DFT results

Compound	Space group	Case	Method	Result
wurtzite GaN	P63mc	B on Ga's site next to Fe on Ga's site, charge -1, spin 2, about C1 symmetry, nucleus: Ga with 4 N at 1.92 to 1.96 Å, 3.18 Å from the atom with the most spin	PBEsol on HSE06 geometries	C<sub>Q</sub>(⁶⁹Ga) -7.62 MHz; net unpaired spin inside the atomic Voronoi polyhedron 0.009 electrons
beta-Ga2O3	C2/m	Al on Ga's site next to Li on Ga's site, charge 0, spin 1, on the Ga site with 4 O at a mean 1.84 Å and the Ga site with 6 O at a mean 2.00 Å, about C1 symmetry, nucleus: Ga with 4 O at 1.81 to 1.89 Å, 1.89 Å from the atom with the most spin	HSE06	C<sub>Q</sub>(⁶⁹Ga) -24.5 MHz; quadrupole asymmetry parameter 0.86; net unpaired spin inside the atomic Voronoi polyhedron -0.006 electrons; s-orbital spin population in the atom's PAW sphere -0.005 electrons; N<sub>p</sub>↑ − N<sub>p</sub>↓ in the atom's PAW sphere -0.010 electrons; N<sub>d</sub>↑ − N<sub>d</sub>↓ in the atom's PAW sphere 0.005 electrons